According to DFT-r2SCAN, heavily germanium-doped BAs (F-43m, 2.3×10²¹ dopant atoms/cm³ on 6.25% of the boron sites) (periodic dopant array, charge state q = 0, cell fixed to the undoped r2SCAN lattice, local symmetry -43m) (remark: not checked against measurements) has a mean nearest-neighbor distance of Ge of 2.321 Å, a displacement of Ge from the lattice site of 0.00 Å and a mean nearest-neighbor distance of the replaced atom in the undoped host of 2.072 Å.
At the DFT-r2SCAN level, Al-site-doped AlSb (F-43m) with 2.7×10²⁰ Ge atoms per cm³ (1.56% of that sublattice) (ordered array of neutral impurities with -43m local symmetry, at the pure host's r2SCAN+rVV10 lattice parameters) (remark: not checked against measurements) shows a mean nearest-neighbor distance of Ge of 2.725 Å, a displacement of Ge from the lattice site of 0.00 Å and a mean nearest-neighbor distance of the replaced atom in the undoped host of 2.667 Å.